Simulation summary

Q: What does DFT-r2SCAN give for trigonal K3Li2RuF9 (P-3m1, no. 164)?
A: The me* in the ab plane is 35 m₀.

Q: What does r2SCAN+rVV10 give for SrCaBr4 (P2/m)?
A: The me*[010] is 0.56 m₀, the conduction-band effective mass at 11° from the c axis is 0.67 m₀ and the electron effective mass m* along a direction tilted 11° from the reciprocal axis a* is 0.85 m₀.

Task: estimate the DFT-r2SCAN result for hexagonal Ho2OSeF2 (P63/m, no. 176).
Answer: me* in the ab plane 6.4 m₀ and electron effective mass along the c axis 1.7 m₀

Q: What does r2SCAN+U give for orthorhombic Ni2O(BO3) (Pnma, no. 62)?
A: The electron effective mass along the c axis is 1.5 m₀, the me* along a is 5.2 m₀ and the me*[010] is 11 m₀.

Task: estimate the DFT-r2SCAN result for NaLa2AlS5 (Cmc21).
Answer: me* along a 0.46 m₀, electron effective mass along the c axis 0.71 m₀ and me*[010] 4.7 m₀

Q: What does r2SCAN+rVV10 give for triclinic C12H19BO3 (P-1, no. 2)?
A: The conduction-band effective mass at 3° from the a axis is 1.7 m₀, the electron effective mass at 8° from [01−1] is 7.8 m₀ and the electron effective mass at 16° from [1−1−1] is 35 m₀.

Q: What does r2SCAN+rVV10 give for triclinic UCl3·7H2O (P-1, no. 2)?
A: The electron effective mass at 11° from [11−1] is 0.74 m₀, the electron effective mass at 17° from [111] is 0.78 m₀ and the electron effective mass at 10° from [1−10] is 0.82 m₀.

Task: estimate the r2SCAN+rVV10 result for monoclinic K2TlPaSe4 (P2/m, no. 10).
Answer: me*[010] 3.5 m₀

Task: estimate the DFT-r2SCAN result for tetragonal MgZn2F6 (P42/mnm, no. 136).
Answer: me* in the ab plane 0.51 m₀ and electron effective mass along the c axis 0.48 m₀

Task: estimate the DFT-r2SCAN result for monoclinic Cu2GeO3 (Cc, no. 9).
Answer: conduction-band effective mass at 8° from the c axis 0.51 m₀, me*[010] 0.72 m₀ and electron effective mass m* along a direction tilted 8° from the reciprocal axis a* 1.1 m₀

Task: estimate the r2SCAN+rVV10 result for orthorhombic AuAlSe2 (Ibam, no. 72).
Answer: me*[010] 0.27 m₀, me* along a 0.30 m₀ and electron effective mass along the c axis 0.42 m₀

Q: What does DFT-r2SCAN give for tetragonal Sr3Sc2O5Se (P4/mmm, no. 123)?
A: The me* in the ab plane is 0.91 m₀ and the electron effective mass along the c axis is 0.41 m₀.

Task: estimate the r2SCAN+U+rVV10 result for triclinic TlCuCoCl5 (P1, no. 1).
Answer: conduction-band effective mass at 14° from the c axis 24 m₀ and effective electron mass along a direction 6° from [010] 46 m₀

Q: What does r2SCAN+U give for VO(OH) (Pnma)?
A: The electron effective mass along the c axis is 2.2 m₀, the me*[010] is 3.5 m₀ and the me* along a is 12 m₀.

Q: What does r2SCAN+rVV10 give for BiCuTe2 (Pnma)?
A: The me* along a is 0.23 m₀, the electron effective mass along the c axis is 0.43 m₀ and the me*[010] is 0.47 m₀.

Task: estimate the r2SCAN+rVV10 result for monoclinic RbKCrS3 (C2/c, no. 15).
Answer: electron effective mass along the c axis 0.70 m₀, me*[010] 11 m₀ and electron effective mass perpendicular to the bc plane 34 m₀

Q: What does DFT-r2SCAN give for monoclinic K2Mg3O4 (C2/c, no. 15)?
A: The conduction-band effective mass at 13° from the c axis is 0.40 m₀ and the electron effective mass perpendicular to that direction is 0.43 m₀.

Q: What does r2SCAN+rVV10 give for orthorhombic Ca2SnS4 (Ama2, no. 40)?
A: The electron effective mass along the c axis is 0.65 m₀, the me* along a is 0.89 m₀ and the me*[010] is 1.0 m₀.

Task: estimate the r2SCAN+rVV10 result for K3Nd3PaS8 (R-3m).
Answer: me* in the ab plane 0.78 m₀ and electron effective mass along the c axis 1.0 m₀

Task: estimate the r2SCAN+U result for monoclinic Co3Mn3Sn2O16 (Cm, no. 8).
Answer: me*[010] 4.4 m₀ and effective mass of electrons at an angle of 9° to the normal of the ab plane 48 m₀

Q: What does DFT-r2SCAN give for Y4AlSbS9 (Aea2)?
A: The me*[010] is 1.5 m₀, the electron effective mass along the c axis is 2.8 m₀ and the me* along a is 8.3 m₀.

Task: estimate the r2SCAN+rVV10 result for triclinic C20H20N4 (P-1, no. 2).
Answer: effective electron mass along a direction 5° from [010] 4.6 m₀, conduction-band effective mass at 16° from the c axis 14 m₀ and electron effective mass m* along a direction tilted 5° from the reciprocal axis a* 26 m₀

Task: estimate the r2SCAN+rVV10 result for orthorhombic ordered KCuSe0.5S0.5 (Amm2, no. 38).
Answer: me* along a 0.16 m₀, electron effective mass along the c axis 1.2 m₀ and me*[010] 1.5 m₀

Q: What does r2SCAN+rVV10 give for monoclinic C2H10AlN (P21/c, no. 14)?
A: The me*[010] is 1.1 m₀, the electron effective mass at 10° from [10−1] is 1.7 m₀ and the electron effective mass at 5° from [101] is 2.0 m₀.

Task: estimate the r2SCAN+rVV10 result for monoclinic CsNaZnBr4 (P21/m, no. 11).
Answer: me*[010] 0.36 m₀, conduction-band effective mass at 6° from the c axis 0.38 m₀ and electron effective mass m* along a direction tilted 6° from the reciprocal axis a* 0.39 m₀

Q: What does r2SCAN+rVV10 give for triclinic K4PdP2S8 (P-1, no. 2)?
A: The electron effective mass m* along a direction tilted 13° from the reciprocal axis a* is 1.4 m₀, the conduction-band effective mass at 12° from the c axis is 4.3 m₀ and the me* at 2° from the (010) plane normal is 16 m₀.

Q: What does r2SCAN+rVV10 give for C19H16F4O (P-1)?
A: The conduction-band effective mass at 11° from the a axis is 2.9 m₀ and the electron effective mass at 20° from [01−1] is 19 m₀.

Task: estimate the r2SCAN+rVV10 result for triclinic C15H10Cl2O2 (P-1, no. 2).
Answer: electron effective mass at 17° from [110] 2.2 m₀, conduction-band effective mass at 21° from the a axis 3.9 m₀ and effective mass of electrons at an angle of 19° to the normal of the ab plane 10 m₀

Task: estimate the DFT-r2SCAN result for orthorhombic CaZr2IrO8 (Cmmm, no. 65).
Answer: me* along a 1.2 m₀, me*[010] 25 m₀ and electron effective mass along the c axis 37 m₀

Task: estimate the DFT-r2SCAN result for monoclinic RbLiHgF4 (P21/m, no. 11).
Answer: conduction-band effective mass at 4° from the a axis 0.61 m₀, me*[010] 0.62 m₀ and effective mass of electrons at an angle of 4° to the normal of the ab plane 0.92 m₀

Task: estimate the DFT-r2SCAN result for tetragonal Na3CuO3 (P42/mnm, no. 136).
Answer: me* in the ab plane 4.7 m₀

Q: What does DFT-r2SCAN give for LiInF4 (Pbcn)?
A: The me* along a is 0.57 m₀, the electron effective mass along the c axis is 0.59 m₀ and the me*[010] is 0.61 m₀.